Calculated properties

TaReTe in F-43m; r²SCAN; energy of formation 0.1 eV per atom